{"compound": "monoclinic HfO2", "space_group": "P21/c", "system": "Nb on Hf's site next to interstitial F, charge -1, spin 1/2, about C1 symmetry, nucleus: Nb with 7 O at 2.02 to 2.35 Å and 1 F at 2.50 Å, part of the defect and with the most spin", "method": "DD-PBE0 on HSE06 geometries", "remark": "transition-metal guests' couplings missed their lab check; the orbital term is left out, and may be large", "dipolar ⁹³Nb hyperfine coupling T (A∥ = A_iso + 2T) [MHz]": -93.8}